First-principles data

With r2SCAN+rVV10, we obtain for polar orthorhombic (Pca21) HfO2 with Ga on 9.38% of the cation sites and V on 9.38% of the cation sites (stress-free, one quasi-random Hf26Ga3V3O64 cell) an effective number of nearest neighbors of O of 3.0 and a mean bond length around O of 2.053 Å.
With r2SCAN+rVV10, we obtain for monoclinic ZrO₂, space group P21/c, with Y on 6.25% and Mo on 3.12% of cation sites (fully relaxed Zr₂₉Y₂MoO₆₄ supercell, one special quasi-random structure) an effective number of nearest neighbors of O of 3.4 and a mean bond length around O of 2.137 Å.